{"compound": "missing O atom with 2 H atoms added, near the boundary of amorphous La2O3 on amorphous SiO2", "system": "0.5 Å into the amorphous La2O3 from interface 1", "method": "TASK", "remark": "one site in one model; shallow levels aren't counted; the passivant doesn't stay bonded at the defect; includes a wider rearrangement of the stack; its depth differs with its charge", "preferred charge state for a Fermi level at the valence band top of amorphous La2O3 [e]": 4, "stable charge state with the Fermi level at the conduction band minimum of a-La2O3 [e]": 0.00}
{"compound": "interstitial H atom in the vicinity of the a-La2O3/a-HfO2 interface", "system": "5.2 Å into the amorphous HfO2 from interface 1, bonded to 1 O at charge +1, bonded to 3 Hf at charge -1", "method": "r²SCAN", "remark": "one site in one model; shallow levels aren't counted", "preferred charge state for a Fermi level at the valence band top of amorphous La2O3 [e]": 1, "stable charge state with the Fermi level at the conduction band minimum of a-La2O3 [e]": -1}